Computed values

* ordered Ge0.25Si0.75 (space group R3m, no. 160), +1.2% (0001) biaxial strain: GGA-PBEsol lattice constant a 3.935 angstrom, lattice parameter c 18.94 angstrom, crystallographic density Dx 3.078 g/cm^3, average nearest-neighbour interatomic distance 2.377 angstrom, minimum distance from Si to its nearest neighbors 2.353 angstrom, distance from Si to its farthest first-shell neighbor 2.412 angstrom